r²SCAN run on Mg2PbSeTe2 (Cm) finished: static dielectric constant = 9.1